{"formula": "vapor-phase conversion of W(CH3)6 and GeH4 into WH(CH3)5 and GeH3CH3 by exchange of ligands", "xc": "PW6B95-D3(BJ)//ωB97X-D3(BJ)", "remark": "not checked against measurements", "ΔH_rxn at 298 K [kJ/mol]": -29.9}
{"formula": "amorphous Ta2O5 with a surface OH concentration of 4.7 per nm²", "case": "reaction O-Zr(NEtMe)3* + H2O → O-Zr(NEtMe)2(OH)* + HNEtMe (co-reactant's ligand exchange; following O-H* + Zr(NEtMe)4 → O-Zr(NEtMe)3* + HNEtMe; the grafted Zr is bonded to one O and one OH of the surface), 1.27 nm² cell", "xc": "r²SCAN+rVV10", "remark": "this method missed its lab check on barriers; a barrierless path may exist; a higher saddle may lie on the way; a lower path may exist; one patch of a glass that a learned potential made; other bonds change too; the path ends above the lowest product, and the step's own rise may be far lower; the saddle covers only a later part of the step", "overall reaction barrier, maximum energy rise from any state to a subsequent state, including product desorption [eV]": 1.02}
{"formula": "amorphous GaZnO_x (Ga/Zn = 5/1)", "case": "O atom (bonded to 3 Ga; 3.64 Å from the defect) at an O vacancy (charge +2; the missing O was bonded to 3 Ga; nearest metals Ga at 1.9 Å, Ga at 2.6 Å, Ga at 2.8 Å, Ga at 3.0 Å and Ga at 3.0 Å)", "xc": "r2SCAN meta-GGA", "remark": "such values missed their lab check; a learned potential made the glass; includes a lasting rearrangement of the glass", "¹⁷O quadrupolar coupling constant C_Q [MHz]": 5.92, "η (EFG)": 0.21}
{"formula": "alpha-quartz silica", "case": "Ge substitutional on Si adjacent to a Sn substitutional on Si, charge -1, spin 1/2, about C1 symmetry, nucleus: O with 1 Ge at 1.71 Å and 1 Sn at 2.08 Å, 2.08 Å from the atom with the most spin", "xc": "HSE06 hybrid DFT", "remark": "a lower, rearranged state exists", "¹⁷O HFC principal value Aii (lowest in magnitude) [MHz]": -78.2, "intermediate-magnitude principal value of the ¹⁷O hyperfine tensor [MHz]": -78.7, "¹⁷O principal hyperfine coupling constant (largest in magnitude) [MHz]": -197, "A_iso^core(¹⁷O) [MHz]": 32.2}